{"compound": "amorphous Al₂O₃ surface with an OH density of 7.2 nm⁻²", "system": "reaction O-[C4H12NSi]* + Ru(EtCp)2 → O-Ru(EtCp)* + [C4H12NSi]EtCp (Ru(EtCp)2 = bis(ethylcyclopentadienyl)ruthenium) at a full inhibitor layer of bis(dimethylamino)dimethylsilane (bound by SiMe2(NMe2)2 + H* → SiC4H12N* + C2H7N; 1.8 per nm²), less one molecule per cell,, cell footprint 1.11 nm²", "method": "r²SCAN+rVV10", "remark": "not checked against measurements; a higher saddle may lie on the way; from a constrained structure, not a true saddle; one patch of a glass that a learned potential made; the slab has a lower form", "transition-state energy (relative to the separated reactants) [eV]": 3.08, "activation barrier (from the adsorbed state) [eV]": 4.25}
{"compound": "about 10 Å of melt-quenched W₂C sandwiched between fcc Rh(111) contacts", "system": "most stable of 3 small sampled cells, bottom-to-top order, close-packed rows aligned, the two electrodes aligned", "method": "PBEsol + Landauer transport", "remark": "the same calculation in r2SCAN missed its lab check on sharp joins of pure metals; a learned potential made the glass", "specific resistance [fΩ m²]": 2.37, "mean electron reflection probability [%]": 83.9, "Landauer conductance per area [×10¹⁵ S/m²]": 0.3535}